Computed values

| compound | space group | method | incompressibility [GPa] |
|---|---|---|---|
| NiAs-type PtBi | P63/mmc | DFT-r2SCAN | 119 |
| Cu3ZnFe4O12 | Im-3 | r²SCAN+U | 204 |
| NiCo3 | Pmm2 | DFT-r2SCAN | 227 |
| Al3RuY10 | P63/mmc | DFT-r2SCAN | 54 |